{"compound": "WGeSi", "space_group": "Cm", "method": "DFT (PBEsol)", "shortest distance between two atoms [Å]": 2.578}
{"compound": "TiZr₂Hf₃N₆", "space_group": "C2/m", "method": "DFT (PBEsol)", "shortest distance between two atoms [Å]": 2.191}
{"compound": "LiSrSbS3", "space_group": "P21/c", "method": "DFT (PBE)", "shortest distance between two atoms [Å]": 2.459}
{"compound": "B₃N₂As", "space_group": "C2/m", "method": "DFT (PBE)", "shortest distance between two atoms [Å]": 1.437}